aqueous Si-O scission with OH⁻ as the etching species (Si(OSiH₃)(OH)F-OSiH₃ cluster for SiO₂) (1 M etchant, 3 more waters treated explicitly, associative channel, distinct from the lowest-lying path found) was studied in r2SCAN-D4/SMD//B3LYP-D4 (remark: this method missed its lab check), where its ΔG‡(25 °C, largest rise from reactants or any earlier minimum) equals 55.1 kJ mol⁻¹. Within transition-state theory on rev-vdW-DF2//r2SCAN+rVV10, the reaction O-H* + HfCl4 → O-HfCl3* + HCl at a full inhibitor layer of pyridine (bound by pyridine + H* → C5H6N*; 1.4 per nm²) on a-TiO₂ with a surface OH coverage of 4.1 per nm² (10 Pa gas pressure, 1.46 nm² cell) (remark: not checked against measurements; from a constrained structure, not a true saddle; includes a rearrangement of the surface; one patch of a glass that a learned potential made; the reference layer relaxed to a lower form; with estimated vibrations) is found to have a log10(net TOF / s⁻¹) at 150 °C, without competing reactions of 3.8, a log10(net TOF / s⁻¹) at 250 °C, without competing reactions of 4.1 and a log10(net TOF / s⁻¹) at 350 °C, without competing reactions of 4.0.